Simulation summary

The (121) facet of Pr3Ag4Sn4 intermetallic [Immm] was studied in RPBE, where its nitrogen adsorption energy calculated with the RPBE functional equals -0.29 eV.

The neutral V_N defect in N6 Sr1 [Fddd] was studied in r2SCANh, where its change in total supercell magnetisation on introducing a vacancy equals 1 μB.